Simulation summary

monolayer CuInP₂S₆ in the CuInP₂S₆-type structure, at +4% biaxial strain, in a form with the mobile ion in the middle plane, moved towards the other metal, on the polar form's lattice by PBEsol (remark: not checked against measurements) => total-energy difference E_tot − E_tot(polar) 214.65 meV per 10-atom cell